DFT results

Q: What does PBEsol ΔSCF on r2SCAN+rVV10 geometries give for a surface Ti atom (bonded to 3 O, and to O and N of the adsorbate; 0.8 Å above the adsorbate-free surface's top heavy atom) beside intact adsorbed NO on TiN(111) slab capped by a complete O plane in place of the next N plane, with one O–H bond per three capping O atoms (adsorbate coverage of 1.08 per nm²) (remark: its lab check passed, but had no case like this; an idealized termination; its calibration, in a metal, may not carry over; a bond of the surface opens)?
A: The Ti 2p3/2 core-level binding energy relative to EF (calibrated against one experimental peak) is 455.87 eV.